Simulation summary

Within LAK with a full core hole on r²SCAN geometries, an O atom (neighbours Ga at 1.83 Å (which has 4 O), Zn at 1.98 Å (4 O), Zn at 2.10 Å (4 O), In at 2.23 Å (6 O)) in non-crystalline InGaZnO₄ (defect-free, quenched sample 8, 1 eV broadening, energy scale calibrated to ZnO's measured peak) (remark: not checked against measurements; a learned potential made the glass) is found to have a peak cross-section of the O K-edge absorption (1st of 3 peaks) of 0.87 Mb, a peak cross-section of the O K-edge absorption (2nd of 3 peaks) of 1.04 Mb and a peak cross-section of the O K-edge absorption (3rd of 3 peaks) of 0.42 Mb.